{"formula": "zinc-blende GaAs", "sg": "F-43m", "case": "vacancy of As, net spin 0 μB at charge +1 and 1 μB at charge 0", "xc": "HISS", "remark": "one charge is never the lowest (negative U); such barriers missed their lab check, and real ones can be far lower", "electron capture barrier from Marcus theory (initial charge state +1) [eV]": 0.01, "Marcus hole-capture barrier, q = 0 [eV]": 0.26}
{"formula": "gas-phase reaction e + CuCl(NH₂) → Cu(NH₂) + Cl⁺ + 2e", "xc": "r2SCAN-D4//ωB97X-D3(BJ)", "remark": "not checked against measurements; the double hybrid and the other functionals disagree", "thermochemical threshold at 0 K [eV]": 17.03}
{"formula": "polar orthorhombic (Pca21) Hf0.5Zr0.5O2 with Sc on 3.12% of the cation sites and Ta on 3.12% of the cation sites", "case": "stress-free, one quasi-random Hf15Zr15ScTaO64 cell, single domain, axis 1 the long one and 3 along the polarization as counted from fluorite", "xc": "r2SCAN+rVV10", "remark": "not checked against measurements", "piezoelectric constant e33 [C/m2]": -1.51, "piezoelectric constant e31 [C/m2]": -1.70, "piezoelectric constant e32 [C/m2]": -1.66, "piezoelectric constant e15 [C/m2]": -0.26, "piezoelectric constant e24 [C/m2]": 0.68}
{"formula": "amorphous Si3N4 with 4.3 NH2 and 4.3 NH per nm²", "case": "reaction [C2H3O2]* + Ru(EtCp)2 → EtCp* + [C2H3O2]Ru(EtCp) (Ru(EtCp)2 = bis(ethylcyclopentadienyl)ruthenium) at a full inhibitor layer of acetic acid (bound by AcOH + NH2* → C2H3O2* + NH3; 4.3 per nm²), 1.16 nm² cell", "xc": "rev-vdW-DF2//r2SCAN+rVV10", "remark": "not checked against measurements; from a constrained structure, not a true saddle; its edge-sharing tetrahedra may be unusually reactive; one patch of a glass that a learned potential made; the slab has a lower form", "apparent barrier (transition state vs. separated reactants) [eV]": 5.24, "activation energy Ea referenced to the adsorbed state [eV]": 5.92}
{"formula": "a-InGaO (In:Ga = 1:1)", "case": "hydroxyl's O at interstitial H (charge +1)", "xc": "LAK on r2SCAN geometries", "remark": "such values missed their lab check; a learned potential made the glass; some sites include a lasting rearrangement of the glass", "size of the quadrupole coupling C_Q of ¹⁷O (mean over the 3 sites where it's bonded to 3 In) [MHz]": 5.60, "¹⁷O C_Q magnitude (mean of the 4 sites with 1 In and 1 Ga neighbors) [MHz]": 5.60}
{"formula": "aqueous cleavage of the Si-O bond of Si(OH)2-O in the ring Si(OH)2O(SiH2O)3 (a cluster model of SiO2) by acid hydrolysis with H3O⁺", "case": "3 further explicit waters, etchant at 1 mol/L, associative path", "xc": "PBE0-D3(BJ)/SMD//B3LYP-D4", "remark": "this method missed its lab check; in ωB97M-V/SMD it lies below a neighboring minimum, so is no barrier from that side; probably too high, as the hydronium must stay beside the bond", "free energy of the Si–O bond-forming transition state TS1 relative to the isolated reactants at 25 °C [kJ mol⁻¹]": 83.8, "Gibbs free energy change from the isolated reactants to the second transition state (hydrogen transfer) at 25 °C [kJ mol⁻¹]": 88.4}
{"formula": "the reactant complex of the gas-phase reaction Al(CH3CH(CH3)O)(CH3)2 + Si(OH)2(OSiH3)2 → Al(OSi(OH)(OSiH3)2)(CH3)2 + CH3CH(CH3)OH", "case": "singlet; second reactant: a molecular model of a geminal silanol; surface modeled: silica", "xc": "PBE0-D3(BJ)//ωB97X-D3(BJ)", "remark": "not checked against measurements", "ΔH(298 K) relative to separated reactants [kJ mol⁻¹]": -108.6}
{"formula": "rhombohedral (R3m) InGaZnO₄ in which 6.25% of the Ga is replaced by Nb ([Nb] = 7.7×10²⁰ cm⁻³)", "case": "crystal with Ga and Zn in separate layers, periodic array of neutral dopants, at the undoped r2SCAN lattice, site symmetry m, no spin-orbit coupling", "xc": "DFT (r2SCAN)", "remark": "not checked against measurements; another form is close in energy, and other methods may prefer it", "mean energy of the minority-spin Nb d level in the conduction band (above the valence band edge) [eV]": 4.32, "bottom of the minority-spin Nb d level in the conduction band (above the valence band edge) [eV]": 3.95, "top of the minority-spin Nb d level in the conduction band (above the valence band edge) [eV]": 4.66, "electron filling of the minority-spin niobium d level within the conduction band [%]": 0.0, "share on Nb of the minority-spin Nb d level in the conduction band [%]": 56}
{"formula": "Sc-doped polar orthorhombic ZrO₂ (Pca2₁) with Sc on 6.25% of cation sites and charge-compensating vacancies on 1.56% of O sites", "case": "(001) film at 0% biaxial strain, one quasi-random Zr30Sc2O63 cell, single domain, axis 1 the long one and 3 along the polarization as counted from fluorite", "xc": "r2SCAN+rVV10", "clamped-ion term e33^(0) [C/m2]": 0.62, "internal-strain contribution to the piezoelectric constant e33 [C/m2]": -2.05, "clamped-ion elastic stiffness C33 [GPa]": 420}
{"formula": "La-doped polar orthorhombic Hf₀.₇₅Zr₀.₂₅O₂ (Pca2₁) with La on 12.5% of cation sites and charge-compensating vacancies on 3.12% of O sites", "case": "stress-free, one quasi-random Hf21Zr7La4O62 cell", "xc": "r2SCAN+rVV10", "average Bader charge of La [e]": 2.15, "average Bader charge of Hf [e]": 2.72, "average Bader charge of Zr [e]": 2.67, "average Bader charge of O [e]": -1.36}
{"formula": "amorphous In-Ga-Zn-O (In:Ga:Zn = 1:3:6)", "case": "Ga atom (bonded to 4 O; 3.10 Å from the defect) at interstitial H (charge +1; as a hydroxyl; nearest metals Ga at 2.4 Å, In at 2.6 Å, In at 2.6 Å, Zn at 2.7 Å and Zn at 2.9 Å)", "xc": "HSE06 on r2SCAN geometries", "remark": "such values missed their lab check; a learned potential made the glass", "⁷¹Ga QCC (C_Q) [MHz]": 20.5}
{"formula": "orthorhombic Al₃Ni", "sg": "Pnma", "case": "jump of one host Al atom into a neighboring Al vacancy, 2.78 Å jump with fractional vector 0.16, 0.19, 0.45, from the 4c Al site to the 8d Al site", "xc": "LAK + a wind-force scattering model", "remark": "the same calculation in r2SCAN missed its lab check; its sign is often wrong in transition metals", "wind effective valence times resistivity, K, with the current parallel to the atomic jump (negative sign for a wind force along the electron flow) [μΩ·cm]": -152}
{"formula": "monoclinic HfO₂", "sg": "P2₁/c", "case": "substitutional Sn on the Hf site (Sn_{Hf}), charge -2, no free-carrier scattering, 1e20 defects/cm³, 300 K, relaxation-time approximation", "xc": "r2SCAN + T-matrix and Boltzmann transport", "remark": "this method missed its lab check on dopants that give free carriers; the defect's scattering is probably a little low; the host's anharmonic force constants fit less well than usual", "phonon frequency at 50% thermal conductivity accumulation [THz]": 2.2, "phonon mean free path ℓ at which the normalised accumulated κ is 50% [nm]": 37}
{"formula": "hexagonal TaN", "sg": "P6̄m2", "case": "WC-type structure, under a constant hydrostatic pressure of 8 GPa, in tension along [2-1-10], other stresses relaxed, stress and strain counted from the hydrostatic state", "xc": "DFT (r2SCAN)", "relative change in volume ΔV/V0 under 1% tensile strain [%]": 0.6, "relative change in volume ΔV/V0 under 2.5% tensile strain [%]": 1.4, "relative change in volume ΔV/V0 under 5% tensile strain [%]": 2.9, "relative change in volume ΔV/V0 under 7.5% tensile strain [%]": 4.3, "relative change in volume ΔV/V0 under 10% tensile strain [%]": 5.7, "relative change in volume ΔV/V0 under 12.5% tensile strain [%]": 7.1}
{"formula": "step in which adsorbed Ni(C₂H₅)Cl and adsorbed H react to give adsorbed NiCl and adsorbed C₂H₆ on Ni(111)", "xc": "rev-vdW-DF2", "remark": "this method missed its lab check; the saddle is only one stage's, and another may be higher; DFT didn't follow the whole path", "activation energy Ea (reference: reactants adsorbed separately) [eV]": 0.50}
{"formula": "gas-phase dissociative ionization e⁻ + GaH3(py) → GaH2(py) + H⁺ + 2 e⁻", "case": "py: pyridine", "xc": "CCSD(T)//ωB97X-D3(BJ)", "remark": "not checked against measurements", "thermochemical threshold at 0 K [eV]": 17.06}
{"formula": "IrAl", "sg": "Pm-3m", "case": "Si on Al's site at the antiphase boundary on (110), with a shift of 1/2[1-11], after sliding sideways from the ideal structure", "xc": "DFT (r2SCAN)", "remark": "not checked against measurements; the reference site may not be converged", "ΔE_seg (site adjacent to the fault plane, nearest position, negative = segregation favored) [eV]": -0.994}
{"formula": "α-cristobalite SiO2(101) with 4.9 single silanols per nm²", "case": "etch step (*O)HfF3 + HF(g) + H2O(g) → *OH + HfF4(g) + H2O(g) (HF breaking the last Hf-O back bond, with H2O as the proton's relay; once the site has reacted with 2 HF; Hf in place of the reacting Si atom; the site also has a dative bond to *OH), 1.63 nm² cell", "xc": "r2SCAN+rVV10", "remark": "the reference surface relaxed to a lower form", "new O-H bond length in the product [Å]": 0.97}
{"formula": "aqueous reaction H8N4Si2 (SMILES N[Si]1(N)N[SiH2]N1) + H2O → Si(OH)(NH2)2(NHSiH2NH2)", "case": "undissociated molecules at 1 mol/L in pure water, no explicit solvent", "xc": "r2SCAN-D4/SMD//B3LYP-D4", "remark": "checked against only a few measurements", "ΔrG(25 °C) [kJ mol⁻¹]": -93.8}
{"formula": "INT2 for Si–Ge bond cleavage in SiH(GeH₃)(OH)-GeH₃ (SiGe cluster model) by aqueous OH⁻", "case": "3 further explicit waters, etchant at 1 mol/L, associative path; at this point: with the bond broken and a new group on the center", "xc": "ωB97M-V/SMD//B3LYP-D4", "net atomic charge of the silicon centre from intrinsic atomic orbitals [e]": 1.25, "IAO charge q(Ge) of the leaving atom [e]": -0.37}
{"formula": "SiBr₂I₂ adsorbed on the Si-terminated NbSi₂(101̄2) surface", "xc": "rev-vdW-DF2", "remark": "this method missed its lab check on binding energies", "harmonic ΔG_ads at 200 °C, 10 Pa [eV]": 0.58, "harmonic ΔG_ads at 300 °C, 10 Pa [eV]": 0.85, "harmonic ΔG_ads at 400 °C, 10 Pa [eV]": 1.12}
{"formula": "vacancy of Se beside a vacancy of Se across the layer in free-standing monolayer GeSe (puckered)", "xc": "hybrid DFT (HSE06)", "remark": "the defect holds the carrier little better than the perfect sheet does; the same atoms are lower as another defect; an unsure charge correction; such values missed their lab check", "trap level Et − Ev (-/2-) [eV]": 1.94, "trap depth Ec − Et (-/2-) [eV]": -0.03, "vacuum-referenced (-1/-2) charge transition level [eV]": -3.17}
{"formula": "InGaZnO₄ with an amorphous structure", "case": "Ga atom (bonded to 4 O; to 5 O without the defect; 2.43 Å from the defect) at an O vacancy (charge 0; the missing O was bonded to 3 In and 1 Ga; nearest metals In at 1.8 Å, In at 2.0 Å, In at 2.2 Å, Ga at 2.4 Å and Ga at 3.3 Å)", "xc": "HSE06 on r2SCAN geometries", "remark": "such values missed their lab check; a learned potential made the glass", "⁷¹Ga QCC (C_Q) [MHz]": 26.7}
{"formula": "AlCpCl2 adsorbed on Al/Sc-terminated Al3Sc(111)", "xc": "detailed balance with unit sticking on r2SCAN+rVV10//rev-vdW-DF2", "remark": "the same calculation in rev-vdW-DF2 missed its lab check on binding energies; some starts fell apart, so it may be short-lived", "log10(k_des/s⁻¹) at 200 °C": -2.4, "log10(k_des/s⁻¹) at 300 °C": 0.9, "log10(k_des/s⁻¹) at 400 °C": 3.2}